First-principles data

According to HSE06, ScTaMo4 (F-43m) has a VRH Poisson's ratio of 0.337, a polycrystalline longitudinal sound velocity of 5.759 km/s, a vt (polycrystal) of 2.858 km/s and a ΘD (elastic) of 369.6 K.

At the HSE06 level, RuIr7 (Fm-3m) shows a VRH Poisson's ratio of 0.213, a polycrystalline longitudinal sound velocity of 5.952 km/s, a vt (polycrystal) of 3.595 km/s and a ΘD (elastic) of 492.2 K.

According to HSE06, Pt7Sc (Fm-3m) has a VRH Poisson's ratio of 0.383, a polycrystalline longitudinal sound velocity of 4.129 km/s, a vt (polycrystal) of 1.800 km/s and a ΘD (elastic) of 243.1 K.

At the PBEsol level, BaSiF6 (barium hexafluorosilicate) (Fm-3m) shows a VRH Poisson's ratio of 0.344.

According to PBEsol, AgMo3 (Immm) has a VRH Poisson's ratio of 0.353, a polycrystalline longitudinal sound velocity of 5.627 km/s, a vt (polycrystal) of 2.685 km/s and a ΘD (elastic) of 359.4 K.

At the r2SCAN level, NbCo4Ga (F-43m) shows a VRH Poisson's ratio of 0.332, a polycrystalline longitudinal sound velocity of 6.240 km/s, a vt (polycrystal) of 3.131 km/s and a ΘD (elastic) of 458.3 K.

At the PBEsol level, Hf3As4 (I-43d) shows a VRH Poisson's ratio of 0.266, a polycrystalline longitudinal sound velocity of 4.586 km/s, a vt (polycrystal) of 2.588 km/s and a ΘD (elastic) of 324.1 K.

At the LDA level, CsAlH4 (cesium aluminum hydride) (F-43m) shows a VRH Poisson's ratio of 0.249, a polycrystalline longitudinal sound velocity of 2.953 km/s, a vt (polycrystal) of 1.708 km/s and a ΘD (elastic) of 214.7 K.